Simulation summary

Formula & Space group & System & Functional & Remark & Result \\
\hline
ordered Hf$_{0.5}$Zr$_{0.5}$O$_{2}$ & P2$_{1}$, #4 & interstitial H atom, ordered alloy & DFT-r2SCAN & this charge state isn't settled & nearest-neighbor H-Zr distance (charge state -3) 1.91 Å \\
tetragonal ZrO$_{2}$ & - & O-site H & DFT-HSE06 & this charge state isn't settled & nearest-neighbor H-Zr distance (charge state -3) 1.92 Å; hydrogen displacement from the lattice site in the -3 charge state 1.28 Å \\